Simulation summary

* tetragonal Sc3In2Al [P4/mmm], neutral V_Sc defect (next to 8 In and 4 Sc), periodic cell with 24 atoms: HSE12 D(E) averaged from about 0.4 eV below to about 0.4 eV above EF 0.399 states/eV per atom
* MoRh3Al2 [P4/mmm]: DFT (LDA) D(E) averaged from about 0.2 eV below to about 0.2 eV above EF 0.401 states/eV per atom
* tetragonal ordered ScAs0.5Sb0.5 [P4/mmm], (110) facet, film 8.4 angstroms in thickness: PET-OMat-S (machine-learned potential) surface formation energy 0.5 J m-2
* trigonal RbGaSbH [P3m1], neutral Rb_i defect, 36-atom supercell, elemental reference states: PET-OMat-S (machine-learned potential) defect formation energy 1.4 eV
* monoclinic Cd2Ge2PBi3 [C2]: DFT-PBEsol volume 31 A^3/atom
* tetragonal Sn3Sb2As [I4/mmm]: DFT-r2SCAN D(E) averaged from about 0.4 eV below to about 0.4 eV above EF 0.421 states/eV per atom
* triclinic Rb2CuTaSe4 [P-1], Zn_Cu defect, 1-in-4 replacement: DFT-r2SCAN total magnetization of the cell 1 μ_B, largest atomic spin magnetic moment 0.226 μ_B
* Y2Co3Ge [P63/mmc], (10-10) surface, 13.4 Å film: DFT-PBEsol computed bandgap 0.0 eV
* hexagonal Y2Ir3Ga [P63/mmc], neutral Y_Ir defect, 36-atom supercell, elemental reference states: BEEF-vdW (remark: doubtful: it includes the strain energy of another functional's geometry) defect formation energy 2.6 eV
* triclinic Al5Ga3N4P4 [P1]: DFT-HSE06 computed bandgap 1.1 eV
* orthorhombic Mg2Ir2Al [Immm], (100) facet, film 7.8 angstroms in thickness: HSE12s computed bandgap 0.0 eV
* Sc3InN4 [Pmmn], Ti substituting for Sc (site 2 of 3), 1 in 12: PET-OMat-S (machine-learned potential) substitution energy E_sub 0.8 eV
* tetragonal Cr2AgS4 [I41/amd], Zn_Ag defect, 1-in-4 replacement: DFT-HSE06 D(E) averaged from about 0.4 eV below to about 0.4 eV above EF 0.252 states/eV per atom, spin polarisation of the electronic states near the Fermi level 51.98 %, total magnetization of the cell 21.37 μ_B, largest atomic spin magnetic moment 2.909 μ_B
* orthorhombic Y2HfO5 [Cmcm], (001) facet, film 5.4 angstroms in thickness: DFT-r2SCAN computed bandgap 3.0 eV
* GdHg, (110) film, about 13 Å thick, with Lu for the outermost Gd: DFT-PBEsol WF 3.8 eV
* monoclinic AuIn8Bi2 [C2/m]: DFT-HSE06 D(E) averaged from about 0.4 eV below to about 0.4 eV above EF 0.347 states/eV per atom
* tetragonal YScSb [P4/nmm]: DFT-PBEsol second-order elastic constant C33 158.3 GPa, second-order elastic constant C44 40.37 GPa, νH 0.255, longitudinal sound velocity vl (polycrystalline) 4.877 km/s, transverse sound velocity vt of the polycrystalline aggregate 2.798 km/s, θD from elastic constants 317.5 K
* tetragonal SrH4N2 [I41/amd], (001) facet, film 8.2 angstroms in thickness: DFT-HSE06 computed lowest direct bandgap 3.458 eV
* YbZn11 [I41/amd]: optPBE-vdW D(E) averaged from about 0.4 eV below to about 0.4 eV above EF 0.194 states/eV per atom
* tetragonal MnNi5P [P4/mmm], neutral V_P defect, 28-atom supercell, elemental reference states: DFT-PBEsol defect formation energy 4.0 eV
* Ti4Tl3InSn4 [Cm]: PET-OMat-S (machine-learned potential) GH 20.06 GPa, E_Hill 53.92 GPa, highest phonon frequency at q = 0 for the cell used in the calculation 206.0 cm^-1, νH 0.344, longitudinal sound velocity vl (polycrystalline) 3.106 km/s, transverse sound velocity vt of the polycrystalline aggregate 1.515 km/s
* scheelite-type LuPO4, (001) facet, film 5.5 angstroms in thickness: DFT-r2SCAN surface formation energy 0.9 J m-2
* rhombohedral K4ZnSb2 [R-3m]: r²SCAN+D3(BJ) volume 42 A^3/atom
* monoclinic RuPS [P21/c], (100) facet, film 10.7 angstroms in thickness: DFT-r2SCAN electron affinity 4.8 eV